Within PBEsol+D3(BJ), the (11-20) surface of Mg2HgZn2Te5 (R3m) (6.8 Å film) is found to have an electron affinity of 3.32 eV. Measurements on ZrO2 (phase not stated) find an electron affinity of 2.4 eV. Within PBEsol, the (010) surface plane of baddeleyite (ZrO2) (7.8-Å-thick slab) is found to have an electron affinity of 1.53 eV. An In-on-Ge substitution (InGe) (site 1 of 2) in orthorhombic As2 Cd1 Ge1 (Amm2, No. 38) (25% In substitution) was studied in PBE (remark: doubtful: the average over energy may be far from the value at the Fermi level itself, and can even change the other way), where its density of states within about 0.4 eV of the Fermi level equals 0.251 states/eV per atom. Within LDA, a neutral C vacancy defect (VC) in orthorhombic C1 N3 Ta2 W2 (Cmm2, No. 35) (32-atom simulation cell, with respect to the elemental phases) is found to have a formation energy of 2.95 eV. Within PBE, monoclinic Pt2 S1 Se2 Te1 (Cm, No. 8) is found to have a shortest distance between two atoms of 2.474 Å. A Te-on-Cl substitution (TeCl) in a sheet of Cl6 Lu1 Y1 (sublattice concentration 1/24) was studied in HSE03, where its ionization energy equals 7.07 eV. An As-on-S substitution (AsS) in a sheet of Ga1 S1 (sublattice concentration 1/18) was studied in HSE06@PBE, where its electron affinity equals 5.54 eV. Within PBE, the (0001) surface plane of C40 TaSi2 (P6422, No. 181) (6.6-Å-thick slab) (remark: doubtful: it includes the strain energy of another functional's geometry) is found to have a surface energy of 2.31 J/m2. Within PBE, a neutral O vacancy (next to 1 Mg and 3 Zn) in MgZnO2 (P3m1) (36-atom cell) is found to have a mean outward shift of the defect site's first shell of neighbours of -0.119 Å and a largest shift of a host atom of 0.225 Å. Within LDA, the (0001) surface plane of trigonal Ni1 Pt2 (P-3m1, No. 164) (6.5-Å-thick slab) (remark: doubtful: it includes the strain energy of another functional's geometry) is found to have a surface energy of 1.61 J/m2. Within PBEsol, the (11-20) surface plane of rhombohedral As1 Cl1 Mg2 (R3m, No. 160) (8.7-Å-thick slab) is found to have an electron affinity of 4.42 eV. Within r2SCAN, the (110) surface plane of cubic Cd1 O1 (Fm-3m, No. 225) (8.3-Å-thick slab) is found to have a work function of 4.91 eV.